| Compound | Space group | Method | Result |
|---|---|---|---|
| KMg2Al3Si2O10F2 | C2 | r2SCAN | density 2.90 g/cm³; energy above competing phases 14 meV/atom; cohesive energy 5.95 eV/atom |
| Gd₆WO₁₂ | #148 | r2SCAN | density 8.18 g/cm³; energy above competing phases -19 meV/atom; cohesive energy 7.00 eV/atom |
| Cd₄Ge₂O₇(O₃) | #44 | r2SCAN | density 4.46 g/cm³; energy above competing phases 168 meV/atom; cohesive energy 3.74 eV/atom |
| HfZnAl₂ | #63 | r2SCAN | density 7.41 g/cm³; energy above competing phases 138 meV/atom; cohesive energy 4.04 eV/atom; states at Fermi level 0.39 per eV per atom |
| CaLaMnNbO₆ | #4 | r2SCAN | density 5.51 g/cm³; energy above competing phases -13 meV/atom; cohesive energy 6.38 eV/atom |
| CaNiIn₄ | #63 | r2SCAN | density 6.90 g/cm³; energy above competing phases 14 meV/atom; cohesive energy 3.10 eV/atom; states at Fermi level 0.34 per eV per atom |
| Ca₈N₅ | #216 | r2SCAN | density 2.45 g/cm³; energy above competing phases 44 meV/atom; cohesive energy 4.02 eV/atom |
| Ca₃UO₆ | #148 | r2SCAN | density 4.95 g/cm³; energy above competing phases -44 meV/atom; cohesive energy 6.30 eV/atom |